Simulation summary

When an N vacancy plus O close to the interface between Si₃N₄ and a polar face of GaN (1.4 Å inside GaN from interface 1, Si₃N₄/GaN on the (0001) Ga face) is calculated with HISS (remark: one site in one model; a lower state of another sort isn't counted; not checked against measurements), the dissociation energy for release of a free O atom, defect charge q = -1 in both initial and final states is 6.92 eV and the O removal energy referenced to the free atom at EF = Ev + Eg of GaN (positive if bound) is 7.24 eV. When a Si dangling bond (backed by two N and one O) with added O near the interface of Si2N2O on Si(001) (3.4 Å into the amorphous Si2N2O from interface 2) is calculated with DFT-HSE06 (remark: one site in one model; the site was built around H, so may be tight; a lower structure may be missing; the passivant also bonds to other atoms; not checked against measurements), the dissociation energy for release of a free O atom, defect charge q = -1 in both initial and final states is 7.77 eV, the BE relative to gas-phase atomic O (EF − EV = 0 in Si, positive = favorable binding) is 4.52 eV, the O detachment energy to a free atom (electron chemical potential at Si midgap, positive if bound) is 5.65 eV and the binding energy referenced to a single O atom in vacuum (n-type limit with EF at the Si CBM, positive for exothermic binding) is 6.78 eV. When a Ge dangling bond (backed by three O) with added O near the interface of GeO2 on Ge(001) (3.6 Å into the amorphous GeO2 from interface 2) is calculated with DFT-HSE06 (remark: one site in one model; the site was built around H, so may be tight; a lower structure may be missing; the passivant also bonds to other atoms; not checked against measurements), the dissociation energy for release of a free O atom, defect charge q = +1 in both initial and final states is 5.39 eV and the BE relative to gas-phase atomic O (EF − EV = 0 in Ge, positive = favorable binding) is 5.39 eV. When a Ga dangling bond (backed by two As and one O) with added O near the interface of Al2O3 on cation-terminated In0.5Ga0.5As(001) (0.4 Å into the In0.5Ga0.5As from interface 1, the upper cation-terminated (001) face of In0.5Ga0.5As against Al2O3) is calculated with DFT-HSE06 (remark: one site in one model; the site was built around H, so may be tight; a lower structure may be missing; the passivant also bonds to other atoms; not checked against measurements), the dissociation energy for release of a free O atom, defect charge q = +1 in both initial and final states is 4.58 eV, the dissociation energy for release of a free O atom, defect charge q = 0 in both initial and final states is 4.36 eV, the binding energy relative to an isolated O atom (positive if bound) with the Fermi level at the valence band maximum of In₀.₅Ga₀.₅As is 4.58 eV and the oxygen binding energy referenced to the isolated atom (Fermi energy at the center of the In₀.₅Ga₀.₅As bandgap, positive if favorable) is 4.58 eV.